DFT results

potassium magnesium cadmium chloride K<sub>3</sub>MgCd<sub>2</sub>Cl<sub>9</sub> (space group P-3m1, #164) / r2SCAN+rVV10 / V<sub>zz</sub>(Mg) 0.042 ×10²¹ V/m² / EFG asymmetry (Mg) 0.00 / magnitude of C<sub>Q</sub>(Mg) 0.202 MHz / highest ν<sub>NQR</sub>(Mg) 0.061 MHz / V<sub>zz</sub>(Cd) -0.145 ×10²¹ V/m² / EFG asymmetry (Cd) 0.00
CdC<sub>4</sub>N<sub>2</sub>H<sub>4</sub>Cl<sub>2</sub> (space group C2/m, #12) / r2SCAN+rVV10 / per-atom electron population of the occupied H(1s) states 0.7 / barycentre of the filled part of the H 1s band referenced to the valence band edge E<sub>v</sub> -5.94 eV / per-atom electron population of the occupied Cl(3p) states 5.7 / barycentre of the filled part of the Cl 3p band referenced to the valence band edge E<sub>v</sub> -1.24 eV
intermetallic CaLa<sub>3</sub>Au<sub>2</sub> (space group Pmc2<sub>1</sub>, #26) / r2SCAN / ε<sub>2</sub>^inter(3 eV) 6.7 / ε<sub>2</sub>^inter(5 eV) 5.6
barium lead selenide BaPbSe<sub>2</sub> (space group Pmm2, #25) / r2SCAN+SOC / spin-orbit-induced spin splitting in the valence band 44 meV / coefficient α of the SOC-induced valence-band spin splitting 0.71 eV Å / energy separation of the spin-split conduction bands 300 meV / spin-splitting parameter α of the conduction band 3.3 eV Å
intermetallic Hf<sub>2</sub>VAl<sub>3</sub> (space group R-3m, #166) / r2SCAN / average volume per atom 17.3 A^3/atom
gallium selenide GaSe<sub>2</sub> (space group P-1, #2) / r2SCAN+rVV10 / per-atom electron population of the occupied Ga(4s) states 1.0 / barycentre of the filled part of the Ga 4s band referenced to the valence band edge E<sub>v</sub> -7.59 eV / per-atom electron population of the occupied Ga(4p) states 1.7 / per-atom electron population of the occupied Se(4p) states 4.3 / barycentre of the filled part of the Se 4p band referenced to the valence band edge E<sub>v</sub> -3.17 eV
LiLu2Ir (space group Fm-3m) / r2SCAN / Bader partial charge averaged over Li sites 0.81 e / Bader partial charge averaged over Lu sites 1.30 e / Bader partial charge averaged over Ir sites -3.42 e
C<sub>9</sub>H<sub>8</sub>BrNO<sub>2</sub> (space group P-1, #2) / r2SCAN+rVV10 / elastic constant C<sub>44</sub> 2.9 GPa / elastic constant C<sub>55</sub> 17.5 GPa / elastic constant C<sub>66</sub> 5.5 GPa / elastic constant C<sub>14</sub> -2.4 GPa / elastic constant C<sub>15</sub> -3.7 GPa / elastic constant C<sub>16</sub> 4.4 GPa
LaNi2GaN (space group Cmcm) / r2SCAN / orbital-resolved DOS at E<sub>F</sub> for La 5d (eV⁻¹ per La atom) 0.28 / orbital-resolved DOS at E<sub>F</sub> for La 4f (eV⁻¹ per La atom) 0.069 / orbital-resolved DOS at E<sub>F</sub> for Ni 3d (eV⁻¹ per Ni atom) 0.75 / orbital-resolved DOS at E<sub>F</sub> for Ga 4s (eV⁻¹ per Ga atom) 0.043 / orbital-resolved DOS at E<sub>F</sub> for Ga 4p (eV⁻¹ per Ga atom) 0.25 / orbital-resolved DOS at E<sub>F</sub> for N 2p (eV⁻¹ per N atom) 0.39
erbium protactinium oxide ErPa<sub>4</sub>O<sub>10</sub> (space group I4/m, #87) / r2SCAN / Pa–O nearest-neighbor distance 2.33 Å / Er–O nearest-neighbor distance 2.36 Å
EuMo6Se8 (space group R-3) / r2SCAN / occupied Se 4p band center relative to the Fermi level -3.41 eV
CdS<sub>2</sub>O<sub>3</sub>·2H<sub>2</sub>O (space group P2<sub>1</sub>/c, #14) / r2SCAN+rVV10 / m<sub>e</sub>* 0.48 m₀